Simulation summary

| crystal | case | theory | remark | E(+1/0) − EV, with EV of amorphous ZrO2 [eV] |
|---|---|---|---|---|
| vacant O site near the boundary between non-crystalline ZrO2 and non-crystalline Al2O3 | d = 0.6 Å from interface 1 into a-ZrO2, local coordination 3 × Zr | HISS | one site in one model; not converged with the cell's size; the same calculation in HSE06 missed its lab check | 4.66 |